Au-Ga-Al compound Au2GaAl2 (Cmc2_1) by DFT (PBEsol) -> energy of formation -0.3 eV/atom